compound; functional; remark; G_ads (harmonic), 10 Pa, 200 °C [eV]; G_ads (harmonic), 10 Pa, 300 °C [eV]; G_ads (harmonic), 10 Pa, 400 °C [eV]
Al(N(CH3)2)3 adsorbed on Al/Ru-terminated RuAl(110); optB88-vdW//rev-vdW-DF2; the same calculation in rev-vdW-DF2 missed its lab check on binding energies; -1.37; -1.04; -0.71
CH3CHCH2 adsorbed on the Al-terminated Ni2Al3(10-11) surface; optB88-vdW//rev-vdW-DF2; the same calculation in rev-vdW-DF2 missed its lab check on binding energies; -0.34; -0.07; 0.19
C2H2 adsorbed on Al-terminated D023-ZrAl3(110); r2SCAN+rVV10//rev-vdW-DF2; the same calculation in rev-vdW-DF2 missed its lab check on binding energies; -1.52; -1.26; -1.00
CH2CHNCH2 adsorbed on Al-terminated NiAl(100); r2SCAN+rVV10//rev-vdW-DF2; the same calculation in rev-vdW-DF2 missed its lab check on binding energies; -2.21; -1.91; -1.62
SiH3F adsorbed on Ni/Si-terminated NiSi(010) (axes b < a < c); r2SCAN+rVV10//rev-vdW-DF2; the same calculation in rev-vdW-DF2 missed its lab check on binding energies; 0.10; 0.35; 0.60
Si/Ti-terminated Ti5Si3(0001) with adsorbed CO2; RPBE//rev-vdW-DF2; "the same calculation in rev-vdW-DF2 missed its lab check on binding energies; the program warned about an electronic state"; -0.28; -0.04; 0.21
Ir(100) with adsorbed IrF6; optB88-vdW//rev-vdW-DF2; the same calculation in rev-vdW-DF2 missed its lab check on binding energies; -1.35; -1.10; -0.86
AlCl2I adsorbed on the Al/Cu-terminated (001) surface of η2-CuAl, indexed with b < c < a; RPBE//rev-vdW-DF2; the same calculation in rev-vdW-DF2 missed its lab check on binding energies; -0.03; 0.24; 0.51